DFT results

compound	case	theory	remark	solute binding energy relative to a substitutional site in bulk TiSi2, negative if bound [eV]
Co substituting for Si at the coincidence interface of C54 TiSi2(001) with two sheets of graphene	substituting for Si 2.1 Å from the interface plane, one solute atom per 0.59 nm², matched at 1:4 surface cells, rotated by 0.1°, graphene strained by -2.8% and -3.4%, with a the shortest axis and c the longest	r2SCAN+rVV10	not checked against measurements; an idealized interface, with no sites tried inside the graphene; the solute relaxes over 1 Å off that site	-1.30